Computed values

- CoMn₂ (131) [Cmcm, No. 63]: DFT-r2SCAN work function 4.7 eV
- NiLa₂N₃ (110) [Immm, No. 71]: DFT-r2SCAN work function 3.4 eV
- LiSn4Se5 [I4/m], (100) surface: r2SCAN+rVV10 work function 4.5 eV
- Ga₃MnMg₂ (110) [Cmcm, No. 63]: DFT-r2SCAN work function 3.9 eV